DFT results

DFT-r2SCAN gives rhombohedral Pd3Ni4 (R3m) a volume per atom of 12.7 A^3/atom.
DFT-PBEsol gives Zr4NiPtGe2Si2 (Cm) a volume per atom of 16.6 A^3/atom.
DFT-r2SCAN gives tetragonal RuCo2Al3 (P4/mmm) a volume per atom of 12.0 A^3/atom.
DFT-PBEsol gives tetragonal Zr3Mo2 (I4/mmm) (remark: doubtful: it relaxed to a cell whose proportions differ from the given one's by over 8%) a volume per atom of 18.9 A^3/atom.